DFT results

LuV(BO3)2 (R-3)
functional: r2SCAN+U
density: 5.65 g cm⁻³
E_hull (compound itself excluded from the hull): 12 meV/atom

BaS8 (C2)
functional: r2SCAN
density: 2.50 g cm⁻³
energy of cohesion: 3.39 eV atom⁻¹